Calculations on CdAl2O4 [P21/m, #11] (-1% isotropic strain within the (001) plane) with r2SCAN (remark: doubtful) yield a hole effective mass mh* harmonically averaged over directions of 0.971 m0.
Calculations on C3H6N8 [P-1] with r2SCAN+D3(BJ) (remark: doubtful) yield a hole effective mass mh* harmonically averaged over directions of 2.665 m0.
Calculations on C26H10F4S4 [P21/c, #14] (at 0.5 gigapascals) with rVV10 yield a hole effective mass mh* harmonically averaged over directions of 4.336 m0.
Calculations on beta-acetonitrile (C2H3N) (at 1 gigapascals) with MN15-L (remark: doubtful) yield a hole effective mass mh* harmonically averaged over directions of 1.624 m0.